DFT results

According to PBEsol, an ordered alloy with silver at a site fraction x = 1/16 on the molybdenum sublattice of Mo (#229) (neutral Mo₁₅Ag supercell, space group Pm-3m) has a mean lattice constant a (of the host's cell) of 3.137 Å.